Calculated properties

Cu2CdSiS4 (space group Pmn21)
functional: DD-RSH-CAM with spin-orbit coupling
theoretical difference between the lowest direct and fundamental band gaps (E_dir − Eg) in DD-RSH-CAM: 0.00 eV

Al3O3N (space group R-3m), (01-12) facet
functional: r²SCAN
E_surf: 1.90 J/m2

Na2MnO3 (space group C2/m)
functional: r²SCAN+rVV10
bulk modulus: 120 GPa

AgCuHgSiSe4 (space group I-4)
functional: r²SCAN
largest principal value of the r2SCAN BTE lattice thermal conductivity tensor at 300 K: 0.69 W/(m·K)